[r²SCAN] SrCu3Si2 (P6/mmm): density = 5.77 g/cm³, energy above competing phases = 184 meV/atom, cohesive energy = 3.95 eV/atom, states at Fermi level = 0.36 per eV per atom
[r²SCAN+rVV10] Ga2O6Sr3 (No. 4): formation energy = -2.66 eV per atom
[r²SCAN] NiSi64 (No. 166), interstitial oxygen (O_i): volume that one added O atom takes up = 10.6 Å³, change of the cell's net moment with one O atom added = 0.00 μB
[r²SCAN+rVV10] Th2S3-type Ti2O3 (Pnma): density = 5.34 g/cm³, energy above competing phases = -42 meV/atom, cohesive energy = 6.92 eV/atom; vs observed: Ti2O3 (R-3c): cohesive energy = 6.641 eV per atom (heats of formation); Ti2O3 (hexagonal, R-3c): density = 4.6 g/cm³ (theoretical density)
[HSE06 with spin-orbit coupling] galena (PbS) (No. 225): excess of the least direct gap over the band gap by HSE06 with spin-orbit coupling = 0.00 eV
[r²SCAN] In2Lu2NiSn4 (No. 65), (130) face, NSP calculation: surface energy = 0.88 J/m²
[HSE06] Rb2FeO4 (Pnma): computed band gap = 3.59 eV
[r²SCAN] Ba2F2Fe2OS2 (No. 139), (105) face: ionization energy = 3.26 eV
[HSE06] Ca4NbO32V8Zr3 (No. 121): computed band gap = 1.28 eV
[r²SCAN] ordered Hf0.5Zr0.5O2 (No. 115): bulk modulus = 195 GPa
[HSE06] ordered Mg0.5Cd0.5O (No. 166): computed band gap = 2.94 eV
[r²SCANh] As12CdGe8Mg7P4 (No. 1): magnetic moment = 0.00 μB per atom
[r²SCAN+U] Mg2MnO8P2 (No. 14): bulk modulus = 76 GPa
[r²SCAN] TmRuZn (Imma), (110) surface: work function = 3.52 eV
[r²SCAN] Ni3Si2Th (No. 74): bulk modulus = 166 GPa
[r²SCAN+U] ilmenite NiO3Ti: energy of a vacancy of O in a face = 4.93 eV